inverse spinel Zn2SnO4 [P4122], Sc_Zn defect, 4a site, 6-fold coordinated by O, average neighbour distance 2.13 Å, at the chemical potentials giving the lowest formation energy, μ_Sc = -5.45 eV and μ_Zn = -0.48 eV referenced to the elements / r2SCAN with HSE06 band edges + a hydrogenic model with r2SCAN's band mass (remark: not checked against measurements) / formation energy with Fermi level at valence band top (charge 0) 0.59 eV
orthorhombic PbZrO3, Ag_i defect, best-case growth conditions for incorporation, μ_Ag = 0 eV with the elemental standard state as zero / r2SCAN with HSE06 band edges (remark: a lower state may be missing; not checked against measurements) / formation energy with Fermi level at valence band top (charge +3) -1.18 eV / formation energy with Fermi level at valence band top (charge +2) -0.38 eV / formation energy with Fermi level at valence band top (charge +1) 0.39 eV / formation energy with Fermi level at valence band top (charge 0) 3.99 eV / formation energy with Fermi level at valence band top (charge -1) 7.00 eV / formation energy with Fermi level in mid gap 2.31 eV
ordered AlSb0.125As0.875 [F-43m], Cu_Al defect, ordered alloy, 16e site, 3 As + 1 Sb neighbours at a mean 2.49 Å, most favourable growth conditions, Δμ_Cu = -0.09 eV and Δμ_Al = -0.54 eV relative to the elements / r2SCAN with HSE06 band edges (remark: not checked against measurements) / formation energy with Fermi level at valence band top (charge -2) 3.88 eV
alpha-GeSe, Ta_Ge defect, chemical potentials referenced to the elemental phases / HSE06 hybrid DFT (remark: a hybrid suits this metal reservoir poorly; not checked against measurements) / formation energy with Fermi level at valence band top (charge +3) -0.39 eV / formation energy with Fermi level at valence band top (charge +2) -0.10 eV
ordered In0.5Al0.5P [P-4m2], Ta_Al defect, dopant-favourable growth limit, (Δμ_Ta, Δμ_Al) = (-1.85, -1.29) eV with respect to the elements / r2SCAN with HSE06 band edges (remark: the defect may not keep this charge in a larger cell; not checked against measurements) / formation energy with Fermi level at valence band top (charge -2) 7.88 eV
ordered AlSb0.5As0.5 [P-4m2], Si_Al defect, ordered alloy, under the most favorable growth conditions for the defect, Δμ_Si = 0 eV and Δμ_Al = -0.48 eV relative to the elemental phases / r2SCAN+rVV10 with HSE06 band edges + a hydrogenic model with r2SCAN's band mass (remark: not checked against measurements) / formation energy with Fermi level at valence band top (charge 0) 1.33 eV
rhombohedral LiNbO3 [R3c], Gd_Nb defect, dopant-favourable growth limit, (Δμ_Gd, Δμ_Nb) = (-8.47, -7.72) eV with respect to the elements / r2SCAN with HSE06 band edges (remark: the guest's 4f shell is frozen; not checked against measurements) / formation energy with Fermi level at valence band top (charge +4) -0.34 eV / formation energy with Fermi level at valence band top (charge +3) 0.87 eV / formation energy with Fermi level at valence band top (charge +2) 2.05 eV / formation energy with Fermi level at valence band top (charge +1) 3.66 eV / formation energy with Fermi level at valence band top (charge 0) 5.24 eV / formation energy with Fermi level at valence band top (charge -2) 7.39 eV
3R-MoS2 [R3m], Bi on S's site, on the 3a site with 3 Mo neighbours at a mean 2.40 Å, in the growth that favours it most, with chemical potentials relative to the elements of 0 eV for Bi and -1.49 eV for S / r2SCAN+rVV10 with HSE06 band edges (remark: not converged with the cell's size; not checked against measurements) / formation energy with Fermi level at valence band top (charge +1) 1.38 eV / formation energy with Fermi level at valence band top (charge 0) 1.24 eV / formation energy with Fermi level at valence band top (charge -1) 1.46 eV / formation energy with Fermi level in mid gap 0.74 eV
InAl3P4 [P-43m], interstitial Co, an ordered alloy, in the growth that favours it most, with chemical potentials relative to the elements of -0.33 eV for Co / r2SCAN with HSE06 band edges (remark: a lower state may be missing; an unsure finite-size correction; not checked against measurements) / formation energy with Fermi level at valence band top (charge +3) 0.77 eV
rhombohedral YOF [R-3m], As on O's site, in the growth that favours it most, with chemical potentials relative to the elements of 0 eV for As and -4.19 eV for O / r2SCAN with HSE06 band edges (remark: not checked against measurements) / formation energy with Fermi level at valence band top (charge +3) -3.81 eV / formation energy with Fermi level at valence band top (charge +2) -0.40 eV / formation energy with Fermi level at valence band top (charge +1) 2.19 eV / formation energy with Fermi level at valence band top (charge 0) 5.36 eV / formation energy with Fermi level at valence band top (charge -1) 8.74 eV / formation energy with Fermi level in mid gap 5.36 eV
HfSiO4 [I41/amd], interstitial Pt, with the pure elements as reservoirs / HSE06 hybrid DFT (remark: a lower state may be missing; a hybrid suits this metal reservoir poorly; not checked against measurements) / formation energy with Fermi level at valence band top (charge 0) 6.51 eV / formation energy with Fermi level at valence band top (charge -2) 16.89 eV / formation energy with Fermi level at valence band top (charge -4) 30.03 eV
C-type La2O3, Cl_i defect, best-case growth conditions for incorporation, μ_Cl = -1.88 eV with the elemental standard state as zero / r2SCAN with HSE06 band edges (remark: a lower state may be missing; not checked against measurements) / formation energy with Fermi level at valence band top (charge +1) 1.89 eV / formation energy with Fermi level at valence band top (charge 0) 3.20 eV
sellaite (MgF2), Au_Mg defect, dopant-favourable growth limit, (Δμ_Au, Δμ_Mg) = (0, -8.31) eV with respect to the elements / r2SCAN with HSE06 band edges (remark: an unsure finite-size correction; not checked against measurements) / formation energy with Fermi level at valence band top (charge +2) -2.61 eV / formation energy with Fermi level at valence band top (charge -3) 23.21 eV
rhombohedral Bi2Te3 [R-3m], Ge on Bi's site, in the growth that favours it most, with chemical potentials relative to the elements of 0 eV for Ge and -0.41 eV for Bi / r2SCAN+rVV10 with HSE06 band edges + a hydrogenic model with r2SCAN's band mass (remark: not checked against measurements) / formation energy with Fermi level at valence band top (charge 0) 0.68 eV
rhombohedral Bi2Se3 [R-3m], Ta_i defect, best-case growth conditions for incorporation, μ_Ta = -1.35 eV with the elemental standard state as zero / r2SCAN+rVV10 with HSE06 band edges (remark: a lower state may be missing; not checked against measurements) / formation energy with Fermi level at valence band top (charge +4) -0.26 eV / formation energy with Fermi level at valence band top (charge +3) 0.40 eV
InN, Pt_In defect, growth conditions Δμ_Pt = -1.88 eV and Δμ_In = 0 eV, measured from the elemental solids or gases / r2SCAN with HSE06 band edges (remark: an unsure finite-size correction; a lower state may be missing; not checked against measurements) / formation energy with Fermi level at valence band top (charge +3) 3.97 eV / formation energy with Fermi level at valence band top (charge +2) 4.36 eV / formation energy with Fermi level in mid gap 4.99 eV
ordered Ga0.125Al0.875N [Cm], Pd_Al defect, ordered alloy structure, 2a position with 4 bonds to N averaging 1.90 Å in the host, growth conditions minimizing the defect formation energy, μ − μ(element) = -1.05 eV for Pd and -2.23 eV for Al / r2SCAN with HSE06 band edges (remark: the defect may not keep this charge in a larger cell; an unsure finite-size correction; not checked against measurements) / formation energy with Fermi level at valence band top (charge +3) 4.74 eV
ordered Mg0.75Cd0.25Te [P-43m], Si_Te defect, ordered alloy, elemental reference states for all atomic chemical potentials / HSE06 hybrid DFT (remark: not checked against measurements) / formation energy with Fermi level at valence band top (charge -2) 7.94 eV
ZnInGaO4 [R3m], Fe_Ga defect, chemical potentials referenced to the elemental phases / HSE06 hybrid DFT (remark: a hybrid suits this metal reservoir poorly; not checked against measurements) / formation energy with Fermi level at valence band top (charge +1) -0.13 eV
FeSi-type RuSi [P213], interstitial Mn, in the growth that favours it most, with chemical potentials relative to the elements of -0.42 eV for Mn / r2SCAN with HSE06 band edges (remark: an unsure finite-size correction; a lower state may be missing; the defect may not keep this charge in a larger cell; not checked against measurements) / formation energy with Fermi level at valence band top (charge +4) 4.54 eV
ordered Mg0.5Zn0.5Se [P-4m2], Ni_Zn defect, ordered alloy, under the most favorable growth conditions for the defect, Δμ_Ni = 0 eV and Δμ_Zn = -0.91 eV relative to the elemental phases / r2SCAN+rVV10 with HSE06 band edges (remark: a lower state may be missing; not checked against measurements) / formation energy with Fermi level at valence band top (charge +2) 1.17 eV
ordered Ga0.5Al0.5Sb [P-4m2], Ir_Al defect, ordered alloy, under the most favorable growth conditions for the defect, Δμ_Ir = -1.59 eV and Δμ_Al = -0.48 eV relative to the elemental phases / r2SCAN+rVV10 with HSE06 band edges (remark: the defect may not keep this charge in a larger cell; not checked against measurements) / formation energy with Fermi level at valence band top (charge +2) 3.26 eV
Ge4SeS3 [P-1], interstitial Au, an ordered alloy, in the growth that favours it most, with chemical potentials relative to the elements of 0 eV for Au / r2SCAN+rVV10 with HSE06 band edges (remark: a lower state may be missing; not checked against measurements) / formation energy with Fermi level at valence band top (charge +3) 0.71 eV / formation energy with Fermi level at valence band top (charge +1) 0.61 eV / formation energy with Fermi level at valence band top (charge 0) 1.78 eV / formation energy with Fermi level at valence band top (charge -1) 2.68 eV / formation energy with Fermi level in mid gap 1.41 eV
galena (PbS) [Fm-3m], interstitial N, in the growth that favours it most, with chemical potentials relative to the elements of -1.03 eV for N / r2SCAN+rVV10 with HSE06 band edges (remark: a lower state may be missing; not checked against measurements) / formation energy with Fermi level at valence band top (charge 0) 3.99 eV / formation energy with Fermi level at valence band top (charge -1) 4.03 eV / formation energy with Fermi level at valence band top (charge -3) 6.23 eV / formation energy with Fermi level in mid gap 3.62 eV
MgAl2O4 spinel, Sr_Al defect, dopant-favourable growth limit, (Δμ_Sr, Δμ_Al) = (-5.3, -6.77) eV with respect to the elements / r2SCAN with HSE06 band edges (remark: not converged with the cell's size; not checked against measurements) / formation energy with Fermi level at valence band top (charge -1) 6.76 eV / formation energy with Fermi level in mid gap 3.17 eV
GaAl3P4 [P-43m], Pt on Ga's site, an ordered alloy, in the growth that favours it most, with chemical potentials relative to the elements of -1.29 eV for Pt and -0.5 eV for Ga / r2SCAN with HSE06 band edges (remark: an unsure finite-size correction; not checked against measurements) / formation energy with Fermi level at valence band top (charge -3) 8.69 eV
luzonite Ga0.75Al0.25As, H_i defect, chemically ordered alloy, growth conditions giving the lowest formation energy, Δμ(H) = -0.71 eV with respect to elemental H / r2SCAN with HSE06 band edges (remark: a lower state may be missing; not checked against measurements) / formation energy with Fermi level at valence band top (charge +1) 1.33 eV / formation energy with Fermi level at valence band top (charge 0) 2.70 eV / formation energy with Fermi level at valence band top (charge -1) 3.08 eV / formation energy with Fermi level in mid gap 2.17 eV
h-BN [P63/mmc], P_i defect, chemical potentials referenced to the elemental phases / HSE06 hybrid DFT (remark: a lower state may be missing; not checked against measurements) / formation energy with Fermi level at valence band top (charge -3) 17.54 eV
tetragonal PbTiO3, C_O defect, substituting at Wyckoff site 2c with 2 Ti around it at a mean 1.97 Å, best-case growth environment for doping, C at 0 eV and O at -2.69 eV versus their elemental reservoirs / r2SCAN with HSE06 band edges (remark: an unsure finite-size correction; not checked against measurements) / formation energy with Fermi level at valence band top (charge +6) -4.46 eV
rock-salt PbSe [Fm-3m], Bi_Pb defect, dopant-favourable growth limit, (Δμ_Bi, Δμ_Pb) = (0, -0.6) eV with respect to the elements / r2SCAN+rVV10 with HSE06 band edges (remark: not checked against measurements) / formation energy with Fermi level at valence band top (charge +1) -0.37 eV / formation energy with Fermi level in mid gap -0.01 eV
ordered Ga0.75Al0.25P [P-43m], Ir_Al defect, ordered alloy, elemental reference states for all atomic chemical potentials / HSE06 hybrid DFT (remark: a lower state may be missing; a hybrid suits this metal reservoir poorly; not checked against measurements) / formation energy with Fermi level at valence band top (charge +1) 1.54 eV / formation energy with Fermi level at valence band top (charge 0) 2.56 eV
Bi3SbTe6 [R-3m], As_Te defect, site 6c of an ordered alloy, 3 Bi neighbours, ⟨d⟩ = 3.07 Å, most favourable growth regime, elemental-referenced chemical potentials of 0 eV (As) and -0.2 eV (Te) / r2SCAN+rVV10 with HSE06 band edges (remark: not checked against measurements) / formation energy with Fermi level at valence band top (charge +1) 1.19 eV / formation energy with Fermi level at valence band top (charge -1) 0.84 eV / formation energy with Fermi level in mid gap 0.49 eV